Calculated properties

[r2SCAN] La2MnZnN (P4/mmm), neutral Zn-on-La antisite, 30-atom cell, from the pure elements: formation enthalpy = 2.62 eV
[SCAN+rVV10] TiNbV (P4/nmm), (110) surface, 6.7 Å film: WF = 4.69 eV